Computed values

DFT-PBEsol gives Ga2GeSe in I-42d (at 6 GPa) a computed lowest direct band-gap energy E_dir of 0.836 eV.

DFT-HSE06 predicts that La3In2 intermetallic in Immm, #71 (-1.2% biaxial strain parallel to (010)) (remark: without LO-TO splitting) has a highest Γ-point phonon frequency of 150 cm-1.